First-principles data

m-hafnium oxide, Zr–O complex (Zr_Hf–O_i), charge +1, spin 1/2, about C1 symmetry, nucleus: Hf with 7 O at 2.05 to 2.26 Å, 3.22 Å from the atom with the most spin | DD-PBE0 on HSE06 geometries (remark: this charge is never the stable one) | integrated spin magnetization in the atom's Voronoi volume: -0.002 electrons
short-circuited CoSi2/o-Hf0.5Zr0.5O2/CoSi2 heterostructure (polar Pca2_1 phase, Si-terminated electrodes, all layers (001)-oriented), 8 cation planes thick, ordered alloy, fluorite-type CoSi2 strained to fit the film, abrupt single-domain model, polarization counted from cubic fluorite, with 1 O added for each outermost cation at its top interface, polarized away from the top interface, at the interface that the polarization points away from | r2SCAN+rVV10 (remark: not checked against measurements; the electrode is strained by up to 5.1%) | interface distance d from the film's terminal cations to the electrode's first atomic layer: 2.99 Å | out-of-plane buckling of the electrode's atomic layer adjacent to the film: 0.03 Å | Bader charge per unit area of the electrode half nearer the interface: 15.28 e/nm² | avg. Bader charge, outermost film O: -1.53 e | signed distance from the film's outermost cation plane to its outermost oxygen atom (outward positive): 1.84 Å
rhombohedral LaAlO3 (space group R-3c), Hf on Al's site next to N on O's site, charge 0, C1 symmetry, local vibrational mode: the only one found about its light atoms, an asymmetric Al-N-Hf stretch | PBEsol at r2SCAN's lattice (remark: its lab check passed, but had no case like this; the structure changed as it relaxed) | harmonic wavenumber: 942 cm-1
ZrO2 (space group Pca21), polar orthorhombic structure, axes b < c < a, in shear on (001) along [100], other stresses relaxed | RPBE | shear stress (true) at 1.4% applied shear strain: 0.69 GPa | shear stress (true) at 2.4% applied shear strain: 1.09 GPa | shear stress (true) at 3% applied shear strain: 1.21 GPa | shear stress (true) at 3.5% applied shear strain: 1.18 GPa
Ga2O3 (space group C2/m), cleavage through a sheet of interstitial H in the (100) plane, β-gallia-type structure, axes b < c < a, β = 104°, 11.29 H per nm² or 2 per primitive cell of the plane, neutral cell, cut between atomic planes 1.83 Å apart, with O outermost on both sides | DFT-r2SCAN (remark: the guests' form in the crystal is probably only metastable) | normal traction Tn at rigid opening δ = 0.25 Å: 9.00 GPa | normal traction Tn at rigid opening δ = 0.4 Å: 9.87 GPa | normal traction Tn at rigid opening δ = 0.45 Å: 9.94 GPa | normal traction Tn at rigid opening δ = 0.65 Å: 8.43 GPa | normal traction Tn at rigid opening δ = 0.9 Å: 6.59 GPa | normal traction Tn at rigid opening δ = 1.4 Å: 3.55 GPa
Re_6 on clean GaN(10-10), most stable cluster geometry obtained, surface reaction not included | DFT-PBEsol (remark: the same calculation in r2SCAN+rVV10 missed its lab check; a larger cell may hold a lower, longer shape; rests on an intact structure that is metastable against reacting with the surface; the program warned about an electronic state; the flat form isn't level) | E_(N−1) + E1 − EN (adsorbed clusters and isolated adatom): 3.88 eV
aqueous-phase Si-C bond scission by acidic hydrolysis (H3O⁺) in the Si(OH)3-CH2Si(OH)3 cluster model of SiC or SiCO, 3 more waters included explicitly, 1 mol dm⁻³ etchant, proceeds dissociatively | LC-ωPBE-D3(BJ)/SMD//B3LYP-D4 (remark: this method missed its lab check; probably too high, as the hydronium must stay beside the bond) | Gibbs free energy of association of the separated reactants into the reactant complex at 25 °C: 32.8 kJ mol⁻¹ | relative Gibbs free energy of transition state 1 (H transfer, 25 °C, separated reactants = 0): 164.6 kJ mol⁻¹ | Gibbs free energy of the first intermediate (bond intact) relative to the separated reactants at 25 °C: 144.2 kJ mol⁻¹ | ΔG(isolated reactants → transition state 2) for Si–C cleavage accompanied by H transfer at 25 °C: 164.0 kJ mol⁻¹ | Gibbs free energy of the second intermediate (bond cleaved, nothing in its place) relative to the separated reactants at 25 °C: 150.4 kJ mol⁻¹ | Gibbs free energy change from the separated reactants to the product complex at 25 °C: -43.2 kJ mol⁻¹
amorphous oxide with a metal composition of In:Ga:Zn = 2:3:1, O atom (bonded to 1 In and 2 Ga; 2.79 Å from the defect) at an O vacancy holding two H (charge 0; as two H on metals; the missing O was bonded to 1 In, 2 Ga and 1 Zn; nearest metals Ga at 2.0 Å, Ga at 2.2 Å, In at 2.3 Å, Zn at 2.8 Å and Ga at 3.4 Å) | DFT-r2SCAN (remark: not checked against measurements; a learned potential made the glass; with the core hole its sign may differ) | initial-state O 1s core-level binding energy shift relative to the O average in the defect-free film: 0.26 eV | defect-induced initial-state shift in the O 1s binding energy of the same atom: 0.03 eV